First-principles data

Task: estimate the HSE06 hybrid DFT result for Na3HfTaSi3O12 (No. 9) (remark: without LO-TO splitting).
Answer: highest phonon wavenumber at q = 0 (without LO–TO splitting) 1142 cm^-1

Q: What does r2SCAN meta-GGA give for the (11-20) surface plane of Hf3O (No. 167)?
A: The surface energy per unit area is 2.10 J m-2.

Task: estimate the r²SCAN-L result for B20 cobalt monosilicide (No. 198).
Answer: formation energy per atom -0.44 eV/atom
In the lab, it shows a formation enthalpy of -24 kcal/mol (FeSi type).

Task: estimate the HSE06 hybrid DFT result for Ag2BeSnSe4 (No. 82).
Answer: magnetic moment per atom 0.00 μB per atom

Task: estimate the r2SCAN meta-GGA result for V2Mn3Al (No. 164).
Answer: modulus of elasticity in shear 86 GPa and elastic modulus (E) 201 GPa

Task: estimate the HSE06 hybrid DFT result for AgGa2AsSe2 (No. 119).
Answer: calculated smallest valence-to-conduction band separation at the same k-point 0.92 eV

Task: estimate the r²SCANh result for Sc2GeTe4 (C2/m).
Answer: formation energy per atom -1.03 eV/atom

Q: What does r²SCAN with the coupling to phonons give for Tc2Si (No. 62) (spin-orbit: if heavy)?
A: The Sommerfeld coefficient γ (r2SCAN, SOC-corrected where applicable) is 9.46 mJ/(mol K²).